Compound, Symmetry, Case, Theory, "Nearest-neighbour Sn–O distance, charge state 0 [Å]", Displacement of Sn from the lattice site in charge state 0 [Å]
MgZnO₂, "Pmc2₁, #26", "Sn_Mg defect, ordered alloy", r²SCAN, 2.13, 0.15